At the PBE0-D3(BJ) level, the gas-phase reaction Hf(NiPr2)(OMe)3 → Hf(NHiPr)(OMe)3 + propene shows an absolute value of the TS imaginary frequency of 784 1/cm, an interatomic distance between carbon and hydrogen in the transition state, for the bond that breaks of 1.734 Å, an interatomic distance between nitrogen and carbon in the transition state, for the bond that breaks of 1.572 Å and a N-H distance of the forming bond at the TS of 1.128 Å.
According to HSE06 on r2SCAN geometries, an O atom (bonded to 1 Ga and 2 Zn at 1.85 to 1.91 Å) in low-density amorphous structure of InGaZnO<sub>4</sub> at 5.53 grams per cubic centimetre (defect-free, quenched sample 8) (remark: such values missed their lab check; a learned potential made the glass; the sign means little, as η is near 1) has a ¹⁷O NMR quadrupolar coupling parameter C_Q of 5.35 MHz.
According to PBEsol + non-self-consistent spin-orbit coupling on rescaled r2SCAN geometries, an unsupported 0.39-nm-thick nanosheet with (001) faces, made of WSi<sub>2</sub> [I4/mmm, No. 139] (3 atomic layers, both faces Si-terminated and cut 1.29 Å above the next W layer, 300 K, current along [010]) (remark: not checked against measurements; a lower magnetic state may have been missed) has a ballistic conductance per width G/W at -0.2 eV relative to the Fermi level of 6.59 G₀/nm, a ballistic conductance per width G/W at -0.1 eV relative to the Fermi level of 7.11 G₀/nm, a ballistic conductance per width G/W at +0.1 eV relative to the Fermi level of 5.00 G₀/nm and a ballistic conductance per width G/W at +0.2 eV relative to the Fermi level of 5.18 G₀/nm.
According to r2SCAN+rVV10, the reaction Mo(cht)(CO)3 → Mo(cht)(CO)2* + CO (Mo(cht)(CO)3 = tricarbonyl(cycloheptatriene)molybdenum) on beta-Si<sub>3</sub>N<sub>4</sub> (0001) with 6.0 OH and 6.0 NH groups per nm² (1.50 nm² cell) (remark: this method missed its lab check on barriers; a higher saddle may lie on the way; the slab has a lower form) has an activation barrier from the adsorbed state of 1.49 eV and a ΔE<sub>TS</sub> (vs. separated reactants) of 0.66 eV.
At the PBEsol (partly with r2SCAN force constants) + T-matrix and Boltzmann transport level, H on Sb's site in zinc-blende GaSb [F-43m] (charge -2, H relaxed off the site, like an interstitial beside a vacancy, no free-carrier scattering, 1e20 defects/cm³) (remark: the same calculation in r2SCAN missed its lab check on dopants that give free carriers; from a small supercell, whose images affect the defect strongly; the host's gap nearly or wholly closes in this functional; rough, as an atom is too loosely held to be harmonic) shows a lattice thermal conductivity κ<sub>L</sub> at 300 K in the mass-only approximation for defect scattering of 21.8 W/(m K).
According to LAK, an O vacancy in a stack of amorphous HfO2 between W(110) electrodes (5.8 Å from the electrode's outer plane at interface 1, in the amorphous HfO2, at a site bonded to 4 Hf, 8.8×10¹³ per cm²) (remark: one site in one model; not checked against measurements) has an E<sub>form</sub> (E<sub>F</sub> = electrode Fermi level, μ referenced to molecular O<sub>2</sub>) of 5.88 eV, a reaction energy for O scavenging from this site by the electrode, interstitial incorporation in its interior (negative = exothermic) of 6.55 eV and an energy cost of taking O from this site to the nearer interface (negative = energy gain) of 1.59 eV.
According to r2SCAN+rVV10, the etch step *Ga + *OH + HF(g) + HF(g) → *Ga-F + HF(g) + H2O(g) (HF turning OH into H2O, with a second HF as the proton's relay) on GaAs(110), with one OH on each top Ga and one H on each top As (1.35 nm² cell) (remark: not checked against measurements; the surface is metastable, as it has a lower form) has an E<sub>coads</sub> of both molecules before reaction (negative if bound) of -1.48 eV, a reaction energy from the separated reactants to the separated products of -0.40 eV, a reaction energy from the separated reactants to the adsorbed products, before desorption of -1.67 eV and an energy required to desorb both product molecules into the gas phase of 1.27 eV.
According to r2SCAN+rVV10, the reaction Al-O + HF → Al-F + H-O of one molecule with one Al-O bond in Al<sub>2</sub>SiO<sub>5</sub> (amorphous) (at one 1.7 Å bond picked for a low transition state and for a low product, with the attacked Al bonded to 4 O, and the leaving O to 2 Al at an angle of 126° to the bond) (remark: this method missed its lab check on reaction energies; a learned potential made the glass; other bonds change too; the search is unsure in glasses with a metal; the molecule falls apart with no barrier; the attacked bond doesn't fully break) has a reaction energy relative to the gas-phase molecule and the pristine glass (negative = exothermic) of -2.15 eV.
According to LAK on r2SCAN geometries, a Zn atom (bonded to 3 O at 1.82 to 1.93 Å) in amorphous GaZnO_x (Ga/Zn = 1/5) (defect-free, quenched sample 2) (remark: such values missed their lab check; a learned potential made the glass) has a ⁶⁷Zn quadrupole coupling C_Q (eQV_zz/h) of 54.5 MHz.
According to ωB97M-V//ωB97X-D3(BJ), the gas-phase ligand exchange AlCl3 + SiH3N(CH3)2 → Al(N(CH3)2)Cl2 + SiH3Cl (remark: not checked against measurements) has an enthalpy of reaction at 298 K of 10.7 kJ mol⁻¹, a reaction free energy ΔG at 100 °C and 1 bar of 15.0 kJ mol⁻¹, a reaction free energy ΔG at 200 °C and 1 bar of 16.3 kJ mol⁻¹, a reaction free energy ΔG at 300 °C and 1 bar of 17.7 kJ mol⁻¹ and a reaction free energy ΔG at 400 °C and 1 bar of 19.1 kJ mol⁻¹.
According to GGA-PBEsol, MgCo<sub>6</sub>Ge<sub>6</sub> [P6/mmm, No. 191] (r2SCAN structure) has a ρλ along the a axis at constant λ of 51.9 ×10⁻¹⁶ Ω m², a (ρ₀λ)_c, constant mean free path of 7.26 ×10⁻¹⁶ Ω m² and a product of bulk resistivity and electron mean free path ρ<sub>0λ</sub> (constant λ, conductivity averaged over directions) of 17.0 ×10⁻¹⁶ Ω m².
At the HSE06 on r2SCAN geometries level, an O atom (bonded to 3 In at 2.11 to 2.16 Å) in amorphous 5:1:3 indium-gallium-zinc oxide (defect-free, quenched sample 2) (remark: such values missed their lab check; a learned potential made the glass) shows a ¹⁷O NMR quadrupolar coupling parameter C_Q of 4.06 MHz.
At the PBEsol on rescaled r2SCAN geometries level, an unsupported 1.87-nm-thick nanosheet with (110) faces, made of Ta [Im-3m, No. 229] (8 atomic layers) (remark: not checked against measurements) shows an energy per atom relative to the bulk crystal at 0 K of 0.307 eV per atom and a (E − E<sub>bulk</sub>)/A at 0 K (A the nominal surface area) of 2.58 J/m2.
According to HSE, Sn on Ga's site near the interface of amorphous HfO2 on amorphous InGaZnO4 (3.3 Å into the amorphous InGaZnO4 from interface 1, at a site bonded to 4 O) (remark: one site in one model) has a net spin moment, q = +1 of 0.00 Bohr magnetons, a nearest-neighbor distance of the Sn atom, to O, charge state +1 of 2.025 Å and an IAO partial charge on Sn (charge state +1) of 1.76 e.
According to r2SCAN-D4/SMD//B3LYP-D4, OH⁻-induced Ga–O cleavage of the anionic gallium silicate cluster model [Ga(OH)<sub>3</sub>-OSi(OH)<sub>3</sub>]⁻ in water (3 further explicit waters, etchant at 1 mol/L, hydrolysis) (remark: this method missed its lab check; continuum solvation is poor at so high a charge; includes the metal's uptake of water; the metal may hold too few waters; forms with a further bridge, which can be much lower, were left out) has a ΔG<sub>RC</sub> relative to isolated reactants (T = 25 °C) of -11.3 kJ mol⁻¹, a free energy change from the separate reactants to the Ga-O bond-breaking transition state at 25 °C of 25.0 kJ mol⁻¹ and a ΔG of the product complex vs. separated reactants (25 °C) of 2.7 kJ mol⁻¹.
According to r²SCAN, Sr<sub>2</sub>Pd<sub>3</sub>P<sub>3</sub> [Immm, No. 71] (r2SCAN structure, axes a < b < c) has an areal ballistic conductance for transport normal to the (111) plane of 0.326 ×10¹⁵ S/m².
According to rev-vdW-DF2 with HSE06 band edges, La on Hf's site in HfZrO4 [P-1] (an ordered alloy, with the pure elements as reservoirs) (remark: not checked against measurements) has an energy of defect formation with the Fermi level at the gap centre of 2.15 eV and an equilibrium charge state for a mid-gap Fermi level of -1 e.
At the r²SCAN level, rhenium replacing silicon in 4H-SiC (on the quasi-cubic site of Si, net spin 1 μB at charge +2 and 2 μB at charge +1) (remark: one charge would lose its carrier to a band; such values missed their lab check) shows a luminescence band width at 0 K for capture of an electron by the defect with charge +2 of 0.39 eV.
At the harmonic transition-state theory on rev-vdW-DF2 level, the decomposition of surface-bound MoCl<sub>4</sub> to surface-bound MoCl<sub>3</sub> and chlorine adatom on Mo(110) (remark: this method missed its lab check on barriers; the barrier may be too low, as DFT didn't follow the whole path; it probably has a faster way to split) shows a log10 of the forward rate constant in s⁻¹ at 200 °C of 10.5, a log10 of the forward rate constant in s⁻¹ at 300 °C of 11.0, a log10 of the forward rate constant in s⁻¹ at 400 °C of 11.2, a base-10 logarithm of the per-site reverse rate constant in s⁻¹ at 300 °C and unit coverages of 13.1 and a log10 of the reactive sticking coefficient at 300 °C of 0.0.
At the HSE06 on r2SCAN geometries level, an O atom (bonded to 1 Ga and 2 Zn; 3.32 Å from the defect) at an O vacancy (charge 0; the missing O was bonded to 2 In and 2 Zn; nearest metals Zn at 1.7 Å, In at 1.7 Å, In at 2.3 Å, Zn at 3.0 Å and Ga at 3.5 Å) in amorphous 1:1:2 indium-gallium-zinc oxide (remark: such values missed their lab check; a learned potential made the glass; the structure isn't a minimum in HSE06) shows a ¹⁷O NMR quadrupolar coupling parameter C_Q of 3.18 MHz.
At the PBE0-D3(BJ) level, gaseous GaH(NMe2)2 shows a total dipole moment of 0.51 D, an energy of the highest occupied molecular orbital of -5.77 eV, a calculated ΔE<sub>HOMO</sub>-LUMO of 5.46 eV, an E<sub>ZPVE</sub> of 448.6 kJ mol⁻¹, a standard molar entropy at 298 K of 423 J/(mol K) and a strongest infrared absorption peak, harmonic wavenumber of 2969 1/cm.
According to r2SCAN+rVV10, HCl adsorbed on GaN(0001), with H on three in four of the top Ga atoms (coverage 0.95 per nm², reacted: split into Cl (on Ga) and H2 (with H from the surface, unbound), 1 Cl-H bond opened) (remark: not checked against measurements; the slab has an unscreened polarization field; other products may be lower) has a reaction energy for chemisorption from the gas, with reaction at the surface (negative = exothermic) of -1.46 eV.
According to ωB97M-V/SMD//B3LYP-D4, Si-H bond cleavage in SiH(GeH<sub>3</sub>)F-H (SiGe cluster model) by aqueous HF (3 further explicit waters, etchant at 1 mol/L, associative path) (remark: this method missed its lab check) has a reactant complex (RC) electronic energy relative to infinitely separated reactants of -22.7 kJ mol⁻¹, a relative electronic energy of TS1 (Si–F bond forming, separated reactants = 0) of -20.1 kJ mol⁻¹, an electronic energy change on forming the intermediate adduct from the isolated reactants of -29.3 kJ mol⁻¹, a ΔE‡_elec (separated reactants → TS2, Si–H bond rupture with H transfer) of 20.9 kJ mol⁻¹ and an electronic energy of the post-reaction complex with respect to the separated reactants of -97.5 kJ mol⁻¹.
According to harmonic transition-state theory on rev-vdW-DF2, the reaction Ti(CH3CH(CH3)O)(NH2)* → Ti(CH3CH(CH3)O)* + NH2* on N/Ti-terminated TiN(100) (remark: this method missed its lab check on barriers) has a log10 of the forward rate constant in s⁻¹ at 200 °C of -10.0, a log10 of the forward rate constant in s⁻¹ at 300 °C of -6.0, a log10 of the forward rate constant in s⁻¹ at 400 °C of -3.3 and a base-10 logarithm of the per-site reverse rate constant in s⁻¹ at 300 °C and unit coverages of 10.7.